{"compound": "Sc-Au-Ga compound Sc₃AuGa₂", "space_group": "#123", "method": "rev-vdW-DF2", "remark": "doubtful", "density of states within about 0.2 eV of the Fermi energy [states/eV per atom]": 0.836}
{"compound": "Hf₂AsP", "space_group": "#160", "system": "(112̄0) surface, 9.1 Å thin film", "method": "hybrid DFT (HSE06)", "density of states within about 0.2 eV of the Fermi energy [states/eV per atom]": 0.317}
{"compound": "Mo-Pt compound MoPt₅", "system": "slab model of the (010) surface, around 12 Å in thickness", "method": "DFT (r2SCAN)", "density of states within about 0.2 eV of the Fermi energy [states/eV per atom]": 1.212}
{"compound": "Zr₂TaSe₆ (zirconium tantalum selenide)", "space_group": "#148", "method": "HISS+SOC", "remark": "doubtful: the average over energy may be far from the value at the Fermi level itself, and can even change the other way", "density of states within about 0.2 eV of the Fermi energy [states/eV per atom]": 0.317}